1. TlMgNpBr6 (P-31c): r²SCAN+rVV10 valence band effective density of states Nv at room temperature 1.4e+21 per cm³, separation of the two highest valence bands in the VBM spin channel 0.00 eV, depth of the opposite-spin valence-band top below the VBM 1.17 eV
2. CsDy(C2O4)(SO4)·H2O (P21/c): r²SCAN+rVV10 electron DOS mass mde 9.1 m_0, CB effective density of states at room temperature 6.9e+20 per cm³, gap to the next-higher conduction band 0.00 eV, hole effective mass 15 m_0, density-of-states mass md* for holes 10 m_0, valence band effective density of states Nv at room temperature 8.3e+20 per cm³
3. H₄PbSe (Cmcm): r²SCAN+rVV10 shifted to the HSE06 gap threshold energy for direct absorption of 1 per micrometer 2.90 eV, calculated excess of the optical onset over the energy gap 0.15 eV, threshold energy for direct absorption of 10 per micrometer 2.90 eV, optical absorption coefficient for vertical transitions at a wavelength of 589 nm 0.00 per μm, ideal PCE at 0.5 μm absorber thickness (direct transitions only) 5.4 %
4. Al₄Zr₅ (P6₃/mcm): r2SCAN meta-GGA reflectance (λ = 450 nm) 46 %, reflectance (λ = 550 nm) 51 %, reflectance (λ = 633 nm) 54 %, reflectance (λ = 650 nm) 55 %